* wurtzite HgS in P63mc, element: S, hole: whole: r2SCAN, with a whole hole first inflection of the S K edge with a whole hole 2470.4 eV, first peak of the S K edge with a whole hole 2471.0 eV, cross-section at the first peak of the S K edge with a whole hole 0.179 Mb, tallest peak of the S K edge with a whole hole 2471.0 eV